[r2SCAN+rVV10] Tm-doped monoclinic ZrO2 (P21/c) with Tm on 18.8% of cation sites and charge-compensating vacancies on 4.69% of O sites, cell and ions relaxed to zero stress, single Zr26Tm6O61 SQS cell (remark: not checked against measurements; the polar phase is strongly distorted; the monoclinic phase is strongly distorted): energy relative to the polar Pca21 phase = -5.7 meV per formula unit
[CCSD(T)//ωB97X-D3(BJ)] homogeneous gas-phase protolytic reaction between Zr(NH2)Cl3 and NH3 producing Zr(NH2)2Cl2 and HCl (remark: the same calculation in ωB97M-V missed its lab check on activation energies; the saddle lies below the separated products; a lower saddle may exist; its basis overbinds saddles with such heavy atoms, so the barrier is probably too low): activation enthalpy at 298 K (from separated reactants, singlet path) = 76.9 kJ/mol
[r2SCAN+rVV10] adsorbate-free wurtzite-type ZnO(10-10), etch step *OH + *OH → *O + H2O(g) (H2O forming from OH and a neighbouring OH; once the site has reacted with 2 HF), simulation cell of 1.34 nm²: O-H distance at the transition state (a bond that the reaction forms) = 1.20 Å, O-H distance at the transition state (a bond that the reaction breaks) = 1.29 Å, O-Zn distance at the transition state (a bond that the reaction breaks, shortest of 3) = 2.04 Å, O-Zn distance at the transition state (a bond that the reaction breaks, longest of 3) = 3.03 Å, lower bound on the transition state's imaginary frequency = 1102 cm-1
[RPBE//r2SCAN+rVV10] clean InN(000-1) with a 2×2 In-adatom reconstruction, reaction N2H4(g) → N2H3* + H* (dissociative adsorption; N2H3 goes to the In adatom and H to the N rest atom) at an adatom and the nearest rest atom (bare In and bare N), A = 1.30 nm² per surface cell (remark: not checked against measurements): adsorption energy before reaction (negative if bound) = -0.74 eV, reaction energy (from the separated reactants to the product) = -1.87 eV
[r2SCAN on HSE06 geometries] monoclinic hafnium oxide, complex formed by a F substitutional on O and a Lu substitutional on Hf, charge -1, spin 1/2, on the O site with 3 Hf at a mean 2.08 Å, about C1 symmetry, nucleus: Hf with 7 O at 2.05 to 2.24 Å, 3.38 Å from the atom with the most spin: net spin on the atom (in its Voronoi cell) = 0.033 electrons
[r2SCAN] cubic yttrium oxide in Ia-3, Hf substitutional on Y, 6-fold O-coordinated Y site, mean distance 2.28 Å, total magnetic moment 1 μB for q = 0 and 0 μB for q = -1, metastable configuration for q = 0: mass-weighted displacement ΔQ between the charge states (0/-1) = 4.14 amu^½ Å, largest displacement of an atom between the charge states (0/-1) = 0.28 Å
[r2SCAN ΔSCF on r2SCAN+rVV10 geometries] α-Al2O3 (0001) (hydroxylated, bridging OH: 15.3 nm⁻²), C atom (in a molecule with no bond to the surface; bonded to 3 H and C; one of 4 alike) of intact adsorbed Si(OEt)4, coverage 0.73 × 10¹⁴ cm⁻² (remark: its lab check passed, but had no case like this): core-level C 1s binding energy (from the vacuum level of the adsorbate-free surface, calibrated to one measured line) = 289.62 eV
[PBE0-D3(BJ)//ωB97X-D3(BJ)] gaseous Mo(SiBrF2)Br3 (remark: the singlet is spin-contaminated, so the true gap may be twice this): energy of the singlet relative to the triplet = 33.8 kJ/mol
[r2SCAN ΔSCF] amorphous In-Ga-O with In:Ga = 2:1, In atom (with a share of the trapped electrons; neighbours O at 2.12, 2.23, 2.28 and 2.43 Å; nearest metal Ga at 2.96 Å; 1.72 Å from the defect) at an O vacancy (charge 0; the missing O was bonded to 2 In and 1 Ga; nearest metals In at 1.7 Å, Ga at 1.9 Å, In at 2.4 Å, In at 3.4 Å and In at 3.4 Å) (remark: not checked against measurements; a learned potential made the glass; it may ionize in a larger cell): core-level In 3d binding-energy shift (relative to its element's mean in the defect-free film) = -0.64 eV
[r2SCAN] amorphous Ga-Zn oxide (Ga:Zn = 2:1), O atom (neighbours Ga at 1.80 Å (which has 4 O), Ga at 1.94 Å (5 O), Ga at 1.97 Å (3 O); 2.9 Å from the defect) at an O vacancy with one H 3.0 Å away (charge 0; as H on metal; the missing O was bonded to 2 Ga and 2 Zn; the metals nearest to the vacant site are Ga at 1.9 Å, Zn at 2.1 Å, Ga at 2.1 Å, Zn at 3.2 Å and Ga at 3.2 Å) (remark: a learned potential made the glass; this form is never the stable one in HSE06): net s spin on the atom (in its PAW sphere) = 0.004 electrons, net p spin on the atom (in its PAW sphere) = 0.047 electrons
[harmonic transition-state theory on optB88-vdW//rev-vdW-DF2] *Al(CH3)2Cl decomposition to *Al(CH3)Cl + *CH3 over the Al-terminated (110) facet of Al3Ta already covered by 8.6 Cl adatoms per nm², in-plane cell area 1.4 nm² (remark: the same calculation in rev-vdW-DF2 missed its lab check on clean surfaces' barriers; the layer has a lower arrangement that the search missed; the surface itself rearranges; may include a further rebuilding of the surface; no saddle, and the path may rise further; may be too fast, as any rise to the separated fragments isn't counted): log10 of the reaction probability per collision from the gas (300 °C, if the layer doesn't block it) = -14.7
[DLPNO-CCSD(T)/CBS//B3LYP-D4 plus ωB97M-V/SMD solvation] aqueous cleavage of the Si-O bond of Si(OH)3-OH by water (helped by NH4⁺), explicit solvation by 3 further H2O, 1 mol dm⁻³ etchant, by an associative mechanism (remark: this method missed its lab check): Gibbs energy of the reactant complex relative to the separated reactants (25 °C) = 20.4 kJ/mol, Gibbs energy of the intermediate relative to the separated reactants (adduct, 25 °C) = 99.3 kJ/mol, Gibbs energy of the product complex relative to the separated reactants (25 °C) = 23.1 kJ/mol
[rev-vdW-DF2] reaction Ru(C2H5)Cp(CO)2* → Ru(C2H5)(CO)2* + (Cp)* on Ru(0001) precovered with 5.0 O per nm², in-plane cell area 1.59 nm² (remark: the barrier may be too high, as the path starts above the reactants' lowest state; DFT didn't follow the whole path): Ru-C distance in the transition state (breaking bond) = 2.22 Å, magnitude of the transition state's imaginary frequency (rigid slab) = 28 cm-1, net Bader charge on the adsorbate in the transition state = -0.77 e, zero-point correction to the forward barrier = -0.07 eV
[rev-vdW-DF2] uncoated W2N(001) in the tetragonal β-Mo2N structure type, ordered monolayer of the carboxylic acid C19H38O2 (R-COOH → RCOO* + ½ H2, R = octadecyl), 1-molecule cell, 5.46 molecules/nm²: number of gauche bonds in the tails = 0 per cell, mean number of bonds to the surface = 2 per molecule, mean bond length from the molecule's O to the surface's W = 2.10 Å
[HSE06 on r2SCAN geometries] amorphous In-Ga-O with In:Ga = 1:2, Ga atom (bonded to 4 O; 2.88 Å from the defect) at an O vacancy (charge 0; the missing O was bonded to 3 Ga; nearest metals Ga at 1.6 Å, Ga at 1.7 Å, Ga at 2.3 Å, Ga at 2.9 Å and Ga at 3.1 Å) (remark: such values missed their lab check; a learned potential made the glass): quadrupole coupling C_Q of ⁷¹Ga = -20.6 MHz
[ωB97X-D3(BJ)] gaseous Mo(CO)4(py)⁺, doublet, cation of: tetracarbonyl(pyridine)molybdenum: shortest Mo-C distance (center to ligand) = 1.984 Å, longest Mo-C distance (center to ligand) = 2.100 Å, Mo-N distance = 2.209 Å, smallest C-Mo-C angle = 84 degrees, largest C-Mo-C angle = 179 degrees, smallest C-Mo-N angle = 89 degrees